DFT results

Within GGA-PBEsol, sulfur (S) [Pm-3m] is found to have a bulk elastic modulus of 99 GPa. When S (orthorhombic, Fddd) is measured, the bulk modulus is 7.7 GPa.
Within EAM (force field), AuPt [R-3m] is found to have a bulk elastic modulus of 175 GPa.
AgAs3Cu4S4 [Pm] was studied in PET-OMAD-S (machine-learned potential), where its bulk elastic modulus equals 68 GPa.
beta-quartz silica was studied in CHGNet 0.3.0 (machine-learned potential), where its bulk elastic modulus equals 131 GPa. As measured, it has a bulk modulus of 54 GPa (high quartz, high-temperature phase).
CSi11 [P3m1] was studied in GGA-PBEsol, where its bulk elastic modulus equals 99 GPa.
magnesium oxide (MgO) [P4_2/mnm] was studied in GGA-PBEsol, where its bulk elastic modulus equals 114 GPa. Experiment gives MgO (Fm-3m) a bulk modulus of 159.9 GPa.
NiRuSi2 [P4/mmm] was studied in SevenNet-l3i5 (machine-learned potential), where its bulk elastic modulus equals 250 GPa.
Within PET-OMat-S (machine-learned potential), CMo3NTa [Cm] is found to have a bulk elastic modulus of 254 GPa.
Within GGA-PBEsol, ordered Sc0.25Ga0.25Al0.5N [Pm] is found to have a bulk elastic modulus of 180 GPa.
As2Ga2InP [P3m1] was studied in PET-OMat-S (machine-learned potential), where its bulk elastic modulus equals 57 GPa.
Ti3MoSi3Ge [Pm] was studied in PET-OMat-S (machine-learned potential), where its bulk elastic modulus equals 148 GPa.
Within GGA-PBEsol, AlBNP [P3m1] (constrained to the AlBNAs lattice) is found to have a bulk elastic modulus of 123 GPa.
lonsdaleite silicon was studied in EDIP (force field), where its bulk elastic modulus equals 100 GPa. When Si (cubic diamond, Fd-3m) is measured, the bulk modulus is 98 GPa (298 K).
Within PET-OMat-S (machine-learned potential), Al2BiSb [Pm] (Pm ordered phase, 44% dissimilar pairs) is found to have a bulk elastic modulus of 44 GPa.
Hf2Pd [I4/mmm] was studied in optB88-vdW, where its bulk elastic modulus equals 139 GPa.
Within optB88-vdW, GaAlAsSb [P3m1] is found to have a bulk elastic modulus of 54 GPa.
ordered Hf0.4Zr0.2Ti0.4N [R-3m] was studied in MACE-MPA-0 (machine-learned potential), where its bulk elastic modulus equals 260 GPa.
AlB5N3As3 [Cm] was studied in PET-OMAD-S (machine-learned potential), where its bulk elastic modulus equals 165 GPa.
Within RPBE, Cl6Cs2Ta [Fm-3m] is found to have a bulk elastic modulus of 9 GPa.
Within r²SCAN+D3(BJ), H4CaMgO4 [C2/m] is found to have a bulk elastic modulus of 50 GPa.
Within SevenNet-0 (machine-learned potential), Lu3PbS4 [Pm-3m] is found to have a bulk elastic modulus of 71 GPa.
bcc vanadium was studied in GGA-PBE, where its bulk elastic modulus equals 183 GPa. Experimentally, it has a bulk modulus of 161.9 GPa (298 K).
Ca2F6Sr [P-3m1] was studied in GGA-PBE, where its bulk elastic modulus equals 71 GPa.
CF3RbSe [P2_1/c] was studied in r²SCAN, where its bulk elastic modulus equals 11 GPa.